Calculated properties

PBEsol gives the (001) face of SnBi (Cmce, No. 64) (6.5 Å thin film) a surface energy of 0.4 J/m².

PBE+U predicts that the (001) face of wolframite-type NiWO<sub>4</sub> (9.8 Å thin film) (remark: doubtful: it includes the strain energy of another functional's geometry) has a surface energy of 1.1 J/m².